Simulation summary

According to MACE-MPA-0 (machine-learned potential), a neutral C vacancy in ScAlCO [P63mc] (32-atom cell, from the pure elements) has an energy of formation of 2.18 eV.
According to r2SCAN, a neutral Nb antisite on the Ti site in TiNbCuAl5 [P4/mmm, no. 123] (32 atoms per supercell, pure elements as reference) has an energy of formation of -0.05 eV.